Compound  Symmetry  Method  Result
Ag₃In₄  P3̄  r2SCAN  mean Bader charge (Ag) -0.36 e; mean Bader charge (In) 0.27 e
thallium vanadium sulfide  I4̄3m  r2SCAN+rVV10  mean Bader charge (Tl) 0.62 e; mean Bader charge (V) 1.59 e; mean Bader charge (S) -0.86 e